{"compound": "hexagonal MgCN2", "space_group": "#194", "system": "-3.6% uniaxial strain along [1-100]", "method": "B3LYP", "calculated band-gap energy [eV]": 5.18}
{"compound": "monoclinic TiRu2CN2", "space_group": "#8", "method": "DFT-HSE06", "remark": "doubtful: it relaxed to a cell whose proportions differ from the given one's by over 8%", "calculated band-gap energy [eV]": 0.22}
{"compound": "half-Heusler TaPtGa", "method": "DFT-PBEsol", "calculated band-gap energy [eV]": 0.99}
{"compound": "monoclinic Ba4PI4Br", "space_group": "#12", "system": "+1.6% biaxial strain in the (100) plane", "method": "vdW-DF-cx", "calculated band-gap energy [eV]": 2.04}
{"compound": "SrGe2", "space_group": "R-3m", "method": "DFT-r2SCAN", "calculated band-gap energy [eV]": 0.00}
{"compound": "tetragonal sodium zinc tin sulfide Na2ZnSnS4", "space_group": "#121", "method": "DFT-HSE06", "calculated band-gap energy [eV]": 2.56, "measured": "Na2ZnSnS4 (tetragonal, I-4): band gap = 3.1 eV"}
{"compound": "monoclinic gold sulfide AuS", "space_group": "#12", "system": "-1.5% biaxial strain in the (100) plane", "method": "rev-vdW-DF2", "calculated band-gap energy [eV]": 0.46}
{"compound": "tetragonal intermetallic MgYScPd2", "space_group": "#119", "method": "HISS", "calculated band-gap energy [eV]": 0.00}
{"compound": "Y3LuCo4C4", "space_group": "I-42m", "method": "DFT-PBEsol", "calculated band-gap energy [eV]": 0.00}
{"compound": "tetragonal hafnium zirconium arsenide HfZr2As4", "space_group": "#122", "method": "DFT-r2SCAN", "calculated band-gap energy [eV]": 0.00}
{"compound": "monoclinic TeSe3O12", "space_group": "#3", "system": "+3% shear strain between [001] and [010]", "method": "DFT-r2SCAN", "calculated band-gap energy [eV]": 1.63}
{"compound": "gamma′-Ni4N", "system": "+2.4% biaxial strain in the (001) plane", "method": "MS-B86bl", "calculated band-gap energy [eV]": 0.00}
{"compound": "cubic scandium tin carbide Sc6Sn2C", "space_group": "#225", "system": "on the lattice of Sc6Sn2O", "method": "HSEsol", "calculated band-gap energy [eV]": 0.00}
{"compound": "ScPtNiGa", "space_group": "P-6m2", "method": "DFT-PBEsol", "calculated band-gap energy [eV]": 0.00}
{"compound": "monoclinic CsSnFBr2", "space_group": "#11", "system": "at 3 GPa", "method": "HSE03+SOC", "calculated band-gap energy [eV]": 3.41}
{"compound": "MgLuNi2P2", "space_group": "P-3m1", "system": "on the lattice of MgLaNi2P2", "method": "HSEsol", "calculated band-gap energy [eV]": 0.00}
{"compound": "triclinic copper tin fluoride CuSnF6", "space_group": "#2", "method": "DFT-PBEsol", "remark": "doubtful: the gap is so narrow that the bands may be crossed or inverted", "calculated band-gap energy [eV]": 0.14}
{"compound": "cubic intermetallic ScRuNiGa", "space_group": "#216", "method": "r2SCAN+rVV10", "calculated band-gap energy [eV]": 0.00}
{"compound": "tetragonal Ba2Ca2P2O", "space_group": "#139", "method": "PBE0", "calculated band-gap energy [eV]": 1.84}
{"compound": "monoclinic Ba5SrTe2Se4", "space_group": "#12", "method": "r2SCAN+D4", "calculated band-gap energy [eV]": 2.06}
{"compound": "SnGeO4", "space_group": "Cmmm", "system": "+1.5% biaxial strain in the (001) plane", "method": "evGW@r2SCAN", "calculated band-gap energy [eV]": 3.50}
{"compound": "hexagonal potassium indium oxide KInO2", "space_group": "#194", "system": "on the lattice of KRhO2", "method": "DFT-HSE06", "calculated band-gap energy [eV]": 4.57}
{"compound": "HfIrCu", "space_group": "Cmcm", "system": "+0.8% biaxial strain in the (010) plane", "method": "DFT-HSE06", "calculated band-gap energy [eV]": 0.00}
{"compound": "PbGeS2", "space_group": "R-3m", "method": "MS2", "calculated band-gap energy [eV]": 0.18}
{"compound": "orthorhombic AlInGa2O4F4", "space_group": "#38", "method": "DFT-PBEsol", "calculated band-gap energy [eV]": 1.87}
{"compound": "rhombohedral TiSHBr", "space_group": "#160", "method": "HSE06+D3", "calculated band-gap energy [eV]": 1.91}
{"compound": "orthorhombic intermetallic BaCaSn", "space_group": "#62", "method": "CAM-B3LYP+SOC", "calculated band-gap energy [eV]": 2.85}
{"compound": "Cu3Au-type Pt3Mg", "method": "optB86b-vdW", "calculated band-gap energy [eV]": 0.00}
{"compound": "rhombohedral indium gallium aluminum antimonide InGa5AlSb7", "space_group": "#160", "method": "MS-B86bl", "calculated band-gap energy [eV]": 0.00}
{"compound": "rhombohedral Lu2C3N6", "space_group": "#155", "method": "TPSSh", "calculated band-gap energy [eV]": 4.62}
{"compound": "cubic intermetallic SrLaCdIn", "space_group": "#216", "method": "LDA (VWN)", "calculated band-gap energy [eV]": 0.00}
{"compound": "tetragonal intermetallic Sc4PdHg", "space_group": "#123", "method": "DFT-HSE06", "calculated band-gap energy [eV]": 0.00}